Computed values

Formula & Symmetry & System & Method & Remark & Result \\
\hline
the reaction Rh(EtCp)(chd)* → Rh(cyclo[C(CHCH3)CHCHCHCH])(chd)* + H* on Rh(100) & - & chd: 1,3-cyclohexadiene & r²SCAN+rVV10//rev-vdW-DF2 & this method puts whole depositions too far uphill; a bond is so stretched that an adsorbate may be little more than its pieces; an adsorbate's ring lies on the surface, and has nearly left its metal & reaction energy (each species adsorbed separately) -3.58 eV \\
clean nickel (111) surface & - & ordered monolayer of the carboxylic acid C3H6O2 (R-COOH → RCOO* + ½ H2, R = ethyl) & r²SCAN+rVV10 on rev-vdW-DF2 geometries & not checked against measurements; a small difference, which magnifies errors & reaction energy per added molecule (on going from 3.85 to 4.81 per nm², negative if favourable) -1.4 eV; reaction energy per added molecule (on going from 4.81 to 5.50 per nm², negative if favourable) -1.0 eV \\
sublimation 1/2 Cd2(C12H28NP2Se2)2(Me)2(s) → CdC13H31NP2Se2(g) (C12H28NP2Se2 has SMILES CC(C)P(=[Se])(N=P([Se-])(C(C)C)C(C)C)C(C)C) & - & 1 formula unit per primitive cell of the P$\bar{1}$ molecular crystal & PBE0-D4//rev-vdW-DF2 & the same calculation in rev-vdW-DF2 missed its lab check on differences between like compounds & static sublimation energy (no vibrations) 137.8 kJ/mol; sublimation enthalpy at 298 K 133.6 kJ/mol \\
free-standing rutile (P42/mnm) TiO$_{2}$(110) slab with 6 cation layers & - & bare 2×1 slab cell with 2 N on O sites and 1 vacant O site per 38 Å² cell, dopants in the outermost cation layer & r²SCAN on r²SCAN+rVV10 geometries & the same calculation in r2SCAN+rVV10 missed its lab check & segregation energy from the film's middle (negative if favorable) -0.436 eV per N \\
wurtzite GaN & P63mc & Ca on Ga's site next to P on N's site, charge 0, spin 1/2, about C3v symmetry, nucleus: P with 3 Ga at 2.23 Å and 1 Ca at 2.61 Å, part of the defect and with the most spin & r²SCAN on HSE06 geometries & - & net spin on the atom (in its Voronoi cell) 0.590 electrons \\
monoclinic ZrO2 & P21/c & Se on O's site, on the O site with 3 Zr neighbours at a mean 2.09 Å, net spin 0 μB at charge +4 and 1 μB at charge +3, in a metastable form at charge +4 & HISS & it has rearranged away from the named sites; one charge is never the lowest (negative U); such values missed their lab check & emission width at 0 K (electron capture at charge +4) 0.50 eV \\
wurtzite ZnS with Mg on 41.7% of the cation sites & - & stress-free, one quasi-random Zn28Mg20S48 cell & r²SCAN+rVV10 & not checked against measurements & static permittivity perpendicular to c (at fixed strain) 7.37; static permittivity along c (at fixed strain) 7.82; optical permittivity perpendicular to c 4.66; optical permittivity along c 4.75 \\
molybdenum phosphide & P$\bar{6}$m2 & cleavage fracture on (11$\bar{2}$0) planes, WC structure, interlayer spacing of 1.62 Å at the cut, mixed Mo/P termination on both faces & RPBE on rescaled r²SCAN geometries & not checked against measurements; may be of another magnetic state & rigid work of separation (both faces together, unrelaxed) 4.90 J/m²; peak traction (in rigid separation, estimated at r2SCAN's peak opening) 36.7 GPa \\
PtSSe stacked AbC AcB on a HfS$_{2}$ layer, its Se side down and S side up (Se-Pt-S) & - & stacking notation starts at the bottom, capitals mark anions, common in-plane lattice imposed on the layers & rev-vdW-DF2 & not checked against measurements; sensitive to the choice of valence shells & interlayer spacing between the facing atomic planes 3.034 Å \\
reaction TiCp2(NH)* → TiCp(NH)* + (Cp)* on N/Ti-terminated TiN(100) & - & - & optB88-vdW//rev-vdW-DF2 & this method puts whole depositions too far uphill & reaction energy (each species adsorbed separately) 0.18 eV \\
the reaction Ru(C6H6)(chd)* → Ru(C6H6)* + chd* on Ru(10-15) precovered with 5.9 NH per nm² & - & 1.69 nm² cell, chd: 1,3-cyclohexadiene & harmonic transition-state theory on RPBE//rev-vdW-DF2 & the barrier may be far too high, as the path may not begin at the reactant's lowest pose; the layer rearranges into a higher form than its reference, and a lower one may exist; the search may have missed a lower arrangement of the layer; DFT didn't follow the whole path; may be too fast, as any rise to the separated fragments isn't counted & log10 of the reaction probability per collision from the gas (300 °C, if the layer doesn't block it) -23.6 \\
Si-terminated fluorite CoSi2(111) / 4 atomic planes of hcp Ti(0001) / Si-terminated fluorite CoSi2(111) junction & - & stacking sequence from the bottom, 7:12:7 surface-cell match, coherency strain at most 1.5%, relative azimuthal rotation of close-packed rows between neighbours 11° then 11°, untwinned leads of identical orientation & r²SCAN & this method missed its lab check; an idealized interface; a layer is distorted or partly rebuilt & work of adhesion (between the lower CoSi2 and the Ti) 3.95 J/m²; work of adhesion (between the Ti and the upper CoSi2) 4.02 J/m² \\
amorphous InGaO_x (In/Ga = 1/5) & - & In atom (bonded to 6 O at 2.11 to 2.32 Å), undefected host, quenched structure no. 4 & LAK on r²SCAN geometries & such values missed their lab check, which had only other elements; a learned potential made the glass & quadrupole coupling C_Q of ¹¹⁵In -215 MHz \\
Si(CH$_{2}$NH$_{2}$)(OH)$_{2}$-OSiH$_{3}$ cluster (modelling a low-k film or a silane monolayer) undergoing Si-O bond cleavage by OH⁻ in water & - & 3 additional explicit H₂O, etchant at 1 mol L⁻¹, associative reaction path & ωB97M-V/SMD//B3LYP-D4 & this method missed its lab check & Gibbs energy of the reactant complex relative to the separated reactants (25 °C) -17.9 kJ/mol; Gibbs energy of the first transition state relative to the separated reactants (Si-O forms and H transfer, 25 °C) 42.2 kJ/mol; Gibbs energy of the intermediate relative to the separated reactants (adduct, 25 °C) 9.1 kJ/mol; Gibbs energy of the second transition state relative to the separated reactants (Si-O breaks, 25 °C) 26.9 kJ/mol; Gibbs energy of the product complex relative to the separated reactants (25 °C) -6.8 kJ/mol \\
hydroxylated α-cristobalite SiO$_{2}$(101) (single silanols, 4.9 OH/nm²) & - & reaction Sn-O-H* + ZnEt2 → Sn-O-ZnEt* + C2H6 (next cycle's ligand exchange; following O-H* + SnCl4 → O-SnCl3* + HCl and then O-SnCl3* + H2O → O-SnCl2(OH)* + HCl and then O-SnCl2(OH)* + H2O → O-SnCl(OH)2* + HCl and then O-SnCl(OH)2* + H2O → O-Sn(OH)3* + HCl; the grafted Sn is bonded to one O and one OH of the surface), 1.63 nm² supercell & transition-state theory on RPBE//r²SCAN+rVV10 & r2SCAN+rVV10 missed its lab check on barriers; the starting surface has a lower form & log10 of the rate of crossing the barrier in s⁻¹ (from the gas at 1 Torr, per free site, 100 °C) -9.5; log10 of the rate of crossing the barrier in s⁻¹ (from the gas at 1 Torr, per free site, 200 °C) -7.3; log10 of the rate of crossing the barrier in s⁻¹ (from the gas at 1 Torr, per free site, 300 °C) -5.9; log10 of the rate of crossing the barrier in s⁻¹ (from the gas at 1 Torr, per free site, 400 °C) -4.8 \\
reactant complex of the gas-phase protolysis WOCl$_{4}$ + HN(CH$_{3}$)$_{2}$ → WO(N(CH$_{3}$)$_{2}$)Cl$_{3}$ + HCl & - & in the singlet electronic state & r²SCAN-D4//ωB97X-D3(BJ) & not checked against measurements & enthalpy at 298 K relative to the separated reactants -96.8 kJ/mol \\
an SnS-type monolayer of PbSnSSe (Sn and S above, Pb and Se below) & - & uniform polarization reversal at fixed lattice & HSE06 on r²SCAN+rVV10 geometries & not checked against measurements; not at this method's own saddle & switching barrier 62.98 meV per 4-atom cell \\
aluminium phosphide & F$\bar{4}$3m & shear plane (111), shear direction [11$\bar{2}$], remaining stresses zero & r²SCAN & - & volume change (at 1.4% shear strain) 0.0 %; volume change (at 3.5% shear strain) 0.0 %; volume change (at 7% shear strain) -0.2 %; volume change (at 10.5% shear strain) -0.4 %; volume change (at 14% shear strain) -0.7 %; volume change (at 17.5% shear strain) -1.1 % \\
shorted capacitor of wurtzite Al0.67Sc0.33N (0001) on Pt(111) and under Nb-ended NbN(111) & - & 8 cation planes thick, ordered alloy with zigzag chains of the rarer cation, fcc Pt and rock-salt NbN strained to fit the film, abrupt single-domain model, polarized toward the top interface & HSE06 band edges on the r²SCAN+rVV10 line-up & this method missed its lab check; the top electrode is strained by up to 5.0%; a band edge is near the Fermi level in r2SCAN+rVV10, so carriers may spill into the film & electron barrier (interface that the polarization points away from) 1.94 eV; electron barrier (interface that the polarization points toward) 0.58 eV; hole barrier (interface that the polarization points away from) 1.88 eV; hole barrier (interface that the polarization points toward) 3.24 eV \\
the aqueous conversion of [Sr(C10H12N2O8)(H2O)3]²⁻ (tricapped trigonal prismatic, singlet, ligand bound by 2 amine N and 4 carboxyl O) to [Sr(C10H12N2O8)(H2O)2]²⁻ (dodecahedral, singlet, ligand bound by 2 amine N and 4 carboxyl O) & - & balanced by liquid water; ligand, in any protonation state: ethylenediaminetetraacetate & ωB97M-V/SMD//B3LYP-D4 with 12 explicit outer waters and a learned potential's vibrations & not checked against measurements; unsure by about 10 kJ/mol & standard Gibbs energy change at 25 °C 5.0 kJ/mol \\
amorphous InGaO_x (In/Ga = 1/2) & - & O atom (neighbours Ga at 2.02 Å (which has 5 O), Ga at 2.04 Å (5 O), In at 2.17 Å (5 O), In at 2.24 Å (5 O); 2.66 Å from the defect) at an O vacancy holding one H (charge -1; as H on metal; the missing O was bonded to 3 In and 1 Ga; nearest metals Ga at 1.8 Å, In at 2.2 Å, In at 2.4 Å, In at 2.7 Å and Ga at 2.8 Å) & HSE06 ΔSCF on r²SCAN geometries & not checked against measurements; a learned potential made the glass; metals trap two of the electrons, and in HSE06 such forms are almost never as stable as charge +1; includes a lasting rearrangement of the glass; without the cell's charged background, about 0.2 eV higher per unit of positive charge & core-level O 1s binding-energy shift (relative to its element's mean in the defect-free film) 0.44 eV \\
amorphous In-Ga-Zn oxide (In:Ga:Zn = 1:3:6) & - & Ga atom (bonded to 4 O at 1.83 to 1.89 Å), defect-free, quenched sample 7 & r²SCAN with semicore states & such values missed their lab check; a learned potential made the glass & quadrupole coupling C_Q of ⁷¹Ga 8.9 MHz \\
HfZrO4 & Pc & Sc on Hf's site next to Ti on Hf's site, polar orthorhombic phase, Hf and Zr in alternate (001) planes, charge 0, spin 1/2, about C1 symmetry, nucleus: O with 1 Hf at 2.02 Å, 1 Zr at 2.13 Å and 1 Sc at 2.16 Å, 2.71 Å from the atom with the most spin & DD-PBE0 on HSE06 geometries & a lower, rearranged state exists; the sign means little, as η is near 1 & quadrupole coupling eQVzz/h of ¹⁷O -0.80 MHz \\
zinc-blende GaAs & F-43m & Ta on Ga's site, charge +2, atom: Ga with 4 As at 2.44 to 2.53 Å, 4.1 Å from the defect & r²SCAN & - & Bader charge of Ga (ground state) 0.67 e; change in the Bader charge of Ga (from the perfect crystal) 0.00 e \\